Simulation summary

cubic Ti3Sn in Pm-3m, Li atom occupying a Sn lattice site, site fraction 1/8 | r²SCAN | density of states within about 0.4 eV of the Fermi energy: 1.306 states/eV per atom
triclinic In4Ga3Te6Se in P-1, neutral Te vacancy (next to 2 Ga and 4 In), 28-atom supercell | HSE12s | density of states within about 0.4 eV of the Fermi energy: 0.301 states/eV per atom
monoclinic TiPtSe2Te2 in Cm | HSE | calculated energy band gap: 0.00 eV
tetragonal Ag2CuTaTe4 in P-42m, Zn atom occupying a Cu lattice site, site fraction 1/4 | r²SCAN | a: 6.351 angstrom | unit-cell edge length c: 6.219 angstrom | mean dopant–neighbour distance over the 4 closest atoms: 2.623 angstrom | per-atom volume change ΔV/V0: 1.635 %